* C2H5 adsorbed on Al-terminated Al3Ti(110) precovered with 10.7 C per nm², 1.4 nm² cell: optB88-vdW//rev-vdW-DF2 (remark: the same calculation in rev-vdW-DF2 missed its lab check on clean surfaces; the surface itself rearranges; the layer rearranges into a lower form than its reference; the layer has a lower arrangement that the search missed; may include a further rebuilding of the surface) formation energy with CH4(g) and H2(g) as reference states 0.13 eV, change in E_ads with respect to the pristine surface (positive = less strongly bound) -0.99 eV
* adsorbed SiClCH3 on Si–Ti-terminated C54-TiSi2(131) (lattice constants ordered a < b < c): r2SCAN+rVV10//rev-vdW-DF2 (remark: the same calculation in rev-vdW-DF2 missed its lab check) reaction energy of formation from gaseous CH4, SiH4, HCl and H2 -1.80 eV